First-principles data

[DFT-HSE06] monoclinic ZrO2 (P21/c), La on Zr's site next to Ti on Zr's site, charge -2, spin 1/2, about C1 symmetry, nucleus: Zr with 7 O at 2.06 to 2.23 Å, 3.27 Å from the atom with the most spin (remark: hardly checked against measurements for such a metal; the isotropic part is numerically unsure by about 3 MHz; the isotropic part lacks core polarization): a_iso(⁹¹Zr) = -2.97 MHz